Computed values

Calculations on In2B4P3Sb3 [No. 156] with r²SCAN yield an E_f of 0.13 eV/atom.
Calculations on IrAlF6 [No. 148] with r²SCAN yield an effective mass of electrons of 3.80 m_e.